Simulation summary

formula; space group; case; method; remark; result
gas-phase reaction GaCl2(NHMe) → GaHCl2 + HN=CH2; -; -; transition-state theory on ωB97M(2)//PBE0-D3(BJ); not checked against measurements; "log10(k∞/s⁻¹) at 200 °C -8.3; log10(k∞/s⁻¹) at 300 °C -4.6; log10(k∞/s⁻¹) at 400 °C -2.0"
Al₃La₂Ge₄; Cmce; structure optimized with r2SCAN, axes chosen so that b > c > a; r2SCAN with spin–orbit coupling + Boltzmann transport with a constant mean free path; not checked against measurements; "three-axis average of the transverse orbital MR at a field-mean free path product of 100 T nm 3.0 %; three-axis average of the transverse orbital MR at a field-mean free path product of 1000 T nm 63 %; three-axis-averaged longitudinal orbital magnetoresistance at Bλ = 100 T·nm 1.2 %; three-axis-averaged longitudinal orbital magnetoresistance at Bλ = 1000 T·nm 20 %"
adsorbed CH₃CH(CH₂)NC(CH₃)NCH(CH₃)CH₃ on Co(0001); -; -; RPBE//rev-vdW-DF2; the same calculation in rev-vdW-DF2 missed its lab check; formation energy E_f with respect to gaseous CH₄, NH₃ and H₂ 9.85 eV
aqueous cleavage of the Ge-Si bond of Ge(OSiH3)(SiH3)2-SiH3 (a cluster model of SiGe under its native oxide) by F⁻; -; 3 additional explicit water molecules, 1 M etchant, associative mechanism; PBE0-D3(BJ)/SMD//B3LYP-D4; "this method missed its lab check; the change with temperature is unreliable; ωB97M-V's barriers for Ge and SiGe are far above those from measured etch rates"; per-bond log10 TST rate (rate in s⁻¹) for 1 M etchant at T = 80 °C -11.3
gas-phase electron-impact dissociative ionization e + SnBr₃I → SnBr₂I⁺ + Br + 2e; -; -; ωB97M-V//ωB97X-D3(BJ); not checked against measurements; reaction threshold energy from thermochemistry at 0 K 10.92 eV
Fe adatom on free-standing 1H-WSe₂ monolayer with a WSe_3 vacancy cut from the upper face, one W removed with three of its Se neighbours; -; -; r2SCAN+rVV10; "not checked against measurements; the top is a crossing of two electronic states; assumes that the spin changes freely; leaving the opening costs more"; "out-of-plane diffusion barrier across the sheet from the top side, from the landing site 0.25 eV; energy barrier for penetration through the sheet from below, measured from the landing site 0.10 eV"
indium zinc oxide (amorphous, 5 In per 1 Zn); -; In atom (bonded to 6 O at 2.17 to 2.29 Å), pristine structure from quench run 2; HSE06 on r2SCAN geometries; "such values missed their lab check, which had only other elements; a learned potential made the glass"; QCC C_Q for In-115 -146 MHz
w-AlN:Yb with Yb at 33.3% of cation sites; -; cell and ions relaxed to zero stress, single Al₃₂Yb₁₆N₄₈ SQS cell; LDA; the same calculation in r2SCAN+rVV10 missed its lab check; "ion-clamped dielectric constant perpendicular to c 5.42; ε_∞ parallel to c 5.60"
zincite (zinc(II) oxide); -; substitutional Sc impurity at the Zn site, charge state +1, free-carrier scattering neglected, directionally averaged; HSE06 (partly with r2SCAN force constants) + T-matrix and Boltzmann transport; "the same calculation in r2SCAN missed its lab check on dopants that give free carriers; the defect's scattering is probably a little low"; n_defect for a 10% reduction in κ_L at room temperature 7.5e+19 per cm³
bare molybdenum(110) versus amorphous SiO₂, OH coverage 4.1 nm⁻²; -; "initial uptake of MoO2Cl2 after the inhibitor bis(dimethylamino)dimethylsilane (100 Pa; a layer with a one-molecule gap in each cell wherever it stays), at 10 Pa precursor"; transition-state theory on rev-vdW-DF2//r2SCAN+rVV10 (no better than guessing on published processes); "this method missed its lab check on sticking probabilities; first steps on ideal surfaces, not a film's selectivity; one patch of a glass that a learned potential made; the slab has a lower form; this approach missed its lab check on selectivity; uptake on Mo(110) is rough"; log10 of the ratio of the uptake rate on Mo(110) to that on SiO₂ at 250 °C 7.4
wurtzite AlN with Zn on 6.25% of the cation sites and compensating vacancies on 2.08% of the N sites; -; fully relaxed, single Al₄₅Zn₃N₄₇ SQS, single domain; r2SCAN+rVV10; not checked against measurements; "elastic stiffness C11 374 GPa; elastic stiffness C12 136 GPa; elastic stiffness C13 106 GPa; elastic stiffness C33 351 GPa; elastic stiffness C44 110 GPa"
gaseous Ru(dmbd)(CO)3⁺; -; doublet, cation of: tricarbonyl(2,3-dimethylbutadiene)ruthenium; ωB97X-D3(BJ); -; "shortest centre–ligand Ru–C bond distance 1.944 angstrom; largest Ru–C separation between centre and ligand 2.262 angstrom; smallest angle subtended at ruthenium by two bonded carbon atoms 94 deg; ∠(C–Ru–C)_max 95 deg; smallest C-Ru-dmbd angle 106 degrees; largest C-Ru-dmbd angle 129 degrees"